Simulation summary

## Si3N4 (No. 176), β-Si3N4-type lattice, compressed along [2-1-10], other strains unconstrained
r2SCAN results
remark: the structure may change to another form before the highest stress
minimum Christoffel stiffness over all directions and polarizations (24% strain in compression): 25.2 GPa

## Si(110) slab with one H adsorbed on each Si atom of the top layer, reaction Si-H* + SiH3Cl → Si-Cl* + SiH4, simulation cell cross-section 1.25 nm²
HSE06-D3(BJ)//r²SCAN+rVV10 results
remark: not checked against measurements
energy of the adsorbed products relative to the separated reactants: -0.27 eV
overall reaction energy, separated reactants to separated products: -0.09 eV
desorption energy E_des of the gas-phase product: 0.18 eV